Compound & Symmetry & Functional & Frequency of the lowest Γ-point optical mode (negative values denote imaginary frequencies) [cm⁻¹] \\
\hline
NiGaP & F$\bar{4}$3m & AM05 & 220.5 \\